With HSE, we obtain for an uncomplexed tin point defect in the polar HfO2 polymorph with μ(O) at −3 eV relative to its reference (remark: Fermi level 2 eV below the conduction edge) a formation energy of 0.513 eV.